First-principles data

Formula, Symmetry, Method, Remark, Alloy formation enthalpy from the P-3m1 parent compounds ScInW2O8 and ScInCr2O8 [meV/atom]
WCrInScO8, P3m1, SCAN, doubtful: it includes the strain energy of another functional's geometry, 6.101